First-principles data

LiSrGaN2 (space group P21/c, #14)
functional: r2SCAN+U ΔSCF, scaled to measurement
estimated lowest 4f→5d absorption energy of Ce³⁺: 2.11 eV

TaSe2 (tantalum diselenide) (space group P-62c, #190), (0001) face
functional: r2SCAN+D4
surface formation energy: 0.12 J m⁻²

chalcopyrite copper aluminum ditelluride
functional: r2SCAN
density ρ: 5.24 g cm⁻³
energy relative to competing phases: -37 meV per atom
atomization energy per atom: 3.43 eV per atom
lab value: density = 5.5 g/cm³ (chalcopyrite)

Na2DyTcO6 (space group P21/c, #14)
functional: r2SCAN
remark: 4f moments left out
total magnetic moment per atom: 0.00 μB/atom

Hg(NO3)2 (space group P-3, #147)
functional: r2SCAN+D4
total magnetic moment per atom: 0.00 μB/atom

Li2ZnGeC6 (space group P-6m2)
functional: r2SCAN
density ρ: 2.82 g cm⁻³
atomization energy per atom: 5.52 eV per atom
density of states at the Fermi energy: 0.09 per eV per atom

Li2Ca6Mg3ZrS12 (space group Cm, #8), (132) face
functional: r2SCAN+rVV10
surface formation energy: 0.61 J m⁻²

RhPdAuIn2 (space group Amm2, #38)
functional: r2SCAN+rVV10
theoretical E_gap: 0.00 eV

In2P2Se3S5 (space group P21, #4)
functional: HSE06+D3
theoretical E_gap: 2.86 eV

Ir32ZnAl31 (space group R3m, #160)
functional: r2SCAN
formation energy per atom: -0.96 eV per atom

Cs6W2O9 (space group Fm-3m)
functional: r2SCAN
formation energy per atom: -2.15 eV per atom

W2Au (space group Cmme)
functional: OFR2
formation energy per atom: 0.17 eV per atom

Zn2Ga7As9 (space group Imm2, #44), (010) face
functional: r2SCAN
surface formation energy: 0.69 J m⁻²

Ta3Re3N (space group Fd-3m), (100) surface
functional: r2SCAN
E_vac − EF: 3.92 eV

Ac2Th2O7 (space group Fd-3m, #227)
functional: HSE06
theoretical E_gap: 3.86 eV

Pb5La2S8 (space group C2/m, #12), (20-1) face
functional: r2SCAN+rVV10
surface formation energy: 0.42 J m⁻²

Rb3La3Ta5ReO21 (space group P1, #1)
functional: r2SCANh
formation energy per atom: -3.06 eV per atom

Ba3Si4 (space group Cmcm, #63), elements: metals
functional: r2SCAN
remark: another defect is cheaper
minimum site-exchange energy of two unlike atoms: 3.37 eV

Gd7AlTaV7O32 (space group Fmm2, #42)
functional: HSE06
theoretical E_gap: 3.95 eV

TaAlSi (space group Fdd2), (010) surface
functional: r2SCAN
surface formation energy: 2.21 J m⁻²

Co3Pt (space group P2/c, #13)
functional: r2SCAN
G: 81 GPa
Young's modulus (Y): 215 GPa

Y2Zn3N4 (space group P21/m, #11)
functional: r2SCAN
bulk modulus K: 150 GPa

Pt3Ag2Au4 (space group Cm, #8)
functional: r2SCAN+rVV10
total magnetic moment per atom: 0.00 μB/atom

HfTlB (space group R-3m, #166)
functional: r2SCAN
volume per atom: 16.6 Å³/atom

VCo3 (space group Pm-3m)
functional: r2SCAN
G: 114 GPa
Young's modulus (Y): 293 GPa

V7Te (space group Im-3m, #229)
functional: r2SCAN
formation energy per atom: -0.02 eV per atom

V3CrC4 (space group Pm-3m, #221)
functional: r2SCAN
total magnetic moment per atom: 0.23 μB/atom

FeCoGa6 (space group Cmmm, #65)
functional: PBEsol
formation energy per atom: -0.28 eV per atom

Bi8Ga14TiRuO36 (space group P2, #3)
functional: r2SCANh
theoretical E_gap: 1.72 eV

Y2Sc2HfN5 (space group R-3m, #166)
functional: r2SCAN
total magnetic moment per atom: 0.00 μB/atom

LiAg2SbS4 (space group I-4, #82)
functional: r2SCAN+rVV10
density ρ: 4.29 g cm⁻³
energy relative to competing phases: 22 meV per atom
atomization energy per atom: 3.32 eV per atom

TaNb (space group P42/mmc, #131), (001) face
functional: r2SCAN
surface formation energy: 2.54 J m⁻²